DFT results

1. Ru in P6$_3$/mmc, (0001) cleavage through a layer of substitutional Ag on Ru sites, Ag areal density 3.95 nm⁻², i.e. 1 per 4 in-plane primitive cells, uncharged cell, interlayer spacing 2.13 Å at the cut: PBEsol on rescaled r2SCAN geometries (remark: the same calculation in r2SCAN missed its lab check) segregation energy per Ag atom from the bulk to the relaxed fracture surface (negative for an embrittler) -1.74 eV, relative shift of the relaxed separation work from the pure-crystal value -18.1 %